Computed values

| Crystal | Case | Method | Remark | Harmonic wavenumber of the O–H stretching mode [cm-1] | O–H bond distance [Å] | Bader charge of the hydrogen atom [e] |
|---|---|---|---|---|---|---|
| H_i in a-InGaZnO₄ | charge +1, as a hydroxyl whose O is bonded to Ga at 1.88 Å, Zn at 2.10 Å, Zn at 2.23 Å, with the next O 2.3 Å from H | r²SCAN | a learned potential made the glass; this method's wavenumbers just missed their lab check | 3614 | 0.973 | 0.60 |